According to r2SCAN+rVV10, the band of the C-H stretch of CH bonded to Al and two C (mixed with the C-H stretch of CH bonded to two C; one mode per cell) at the reacting site after the step RuCp2 → Ru(C5H5)* + C5H5* on Al(111) (clean) (cell area 1.1 nm²) (remark: not checked against measurements; the product may have lower forms) has an absolute IR intensity A per cell (E-field perpendicular to the surface) of 0.0 km/mol. According to harmonic transition-state theory on optB88-vdW//rev-vdW-DF2, the reaction Ru(EtCp)2* → Ru(cyclo[C(CHCH3)CHCHCHCH])(EtCp)* + H* on Al-terminated RuAl(100) precovered with 1.2 (EtCp) per nm² (surface cell area 1.61 nm²) (remark: the same calculation in rev-vdW-DF2 missed its lab check on clean surfaces' barriers; the layer rearranges into a higher form than its reference, and a lower one may exist; the search may have missed a lower arrangement of the layer; may be too fast, as any rise to the separated fragments isn't counted) has a decadic logarithm of the forward rate coefficient in s⁻¹ at 200 °C of -2.8, a decadic logarithm of the forward rate coefficient in s⁻¹ at 300 °C of -0.1, a decadic logarithm of the forward rate coefficient in s⁻¹ at 400 °C of 1.8 and a log10(s_r) at 300 °C, with s_r the reactive sticking coefficient without blocking by the layer of -8.3.